DFT results

GGA-PBE run on InSb₂ScSe₆, isolated sheet (remark: doubtful) finished: conduction band minimum below the vacuum level = 4.75 eV